Simulation summary

CdAlBO4 [I-4] by r²SCAN → average volume per atom 11.3 A^3/atom
CaAg8Al4 [I4/mmm] by r²SCAN → average volume per atom 17.7 A^3/atom
YPt7Sb2 [I4/mmm] by r²SCAN → average volume per atom 18.5 A^3/atom
LaGeSi [Immm] by r²SCAN → average volume per atom 23.1 A^3/atom